DFT results

HSE06 predicts that copper zinc tin sulphide [Pmn21, #31] (at 12 GPa) has a calculated band gap of 1.73 eV.

HISS predicts that caesium manganese bromide [P63/mmc, #194] (-1% biaxial strain in the (0001) plane) (remark: not the ground state) has a calculated band gap of 4.37 eV.

HSE06 predicts that Co4Pd3Fe2 [C2/m] has a calculated band gap of 0.00 eV.

HSE12s predicts that In4CuO7 [C2/m, #12] (at 16 GPa) has a calculated band gap of 0.00 eV.